First-principles data

Y₁₁Mg₉Ag₄ (Cmmm, no. 65) was studied in DFT (r2SCAN), where its Y 4d PDOS per atom integrated over occupied states equals 2.4, its centroid of the occupied Y 4d PDOS (EF = 0) equals -1.24 eV, its Ag 4d PDOS per atom integrated over occupied states equals 9.7 and its centroid of the occupied Ag 4d PDOS (EF = 0) equals -5.48 eV.
Rb₄AsCl (I4₁/amd, no. 141) was studied in r2SCAN+rVV10, where its Cl 3p PDOS per atom integrated over occupied states equals 5.8 and its mean energy of the filled chlorine 3p states measured from the valence band edge equals -4.99 eV.
Rb₂Cu₃NiF₁₂ (C2, no. 5) was studied in r2SCAN+U, where its F 2p PDOS per atom integrated over occupied states equals 5.7 and its mean energy of the filled fluorine 2p states measured from the valence band edge equals -3.09 eV.
Within r2SCAN+rVV10, Cu₂FeInTe₄ (I-4, no. 82) is found to have a Cu 3d PDOS per atom integrated over occupied states of 9.8, a mean energy of the filled copper 3d states measured from the valence band edge of -2.45 eV, a Fe 3d PDOS per atom integrated over occupied states of 6.4, a mean energy of the filled iron 3d states measured from the valence band edge of -4.09 eV, an In 5s PDOS per atom integrated over occupied states of 1.2 and a mean energy of the filled indium 5s states measured from the valence band edge of -6.45 eV.
Within DFT (r2SCAN), Y2Ag6Al (P-3m1) is found to have an Y 4d PDOS per atom integrated over occupied states of 2.0, a centroid of the occupied Y 4d PDOS (EF = 0) of -2.25 eV, an Ag 4d PDOS per atom integrated over occupied states of 9.8, a centroid of the occupied Ag 4d PDOS (EF = 0) of -5.19 eV, an Al 3p PDOS per atom integrated over occupied states of 2.8 and a centroid of the occupied Al 3p PDOS (EF = 0) of -2.83 eV.
Within DFT (r2SCAN), Ca₄Ag₂Ga (R-3m, no. 166) is found to have an Ag 4d PDOS per atom integrated over occupied states of 9.9, a centroid of the occupied Ag 4d PDOS (EF = 0) of -4.99 eV, a Ga 4s PDOS per atom integrated over occupied states of 1.7, a centroid of the occupied Ga 4s PDOS (EF = 0) of -5.66 eV, a Ga 4p PDOS per atom integrated over occupied states of 3.5 and a centroid of the occupied Ga 4p PDOS (EF = 0) of -1.16 eV.
Within DFT (r2SCAN), ZrPd₄Sb (Cmmm, no. 65) is found to have a Zr 4d PDOS per atom integrated over occupied states of 2.9, a centroid of the occupied Zr 4d PDOS (EF = 0) of -2.84 eV, a Pd 4d PDOS per atom integrated over occupied states of 9.3, a centroid of the occupied Pd 4d PDOS (EF = 0) of -3.15 eV, a Sb 5s PDOS per atom integrated over occupied states of 1.5 and a centroid of the occupied Sb 5s PDOS (EF = 0) of -10.41 eV.
Within r2SCAN+rVV10, C8H20N6O4S2 (P-1) is found to have a N 2p PDOS per atom integrated over occupied states of 3.9, a mean energy of the filled nitrogen 2p states measured from the valence band edge of -6.27 eV, a S 3p PDOS per atom integrated over occupied states of 4.4 and a mean energy of the filled sulfur 3p states measured from the valence band edge of -1.57 eV.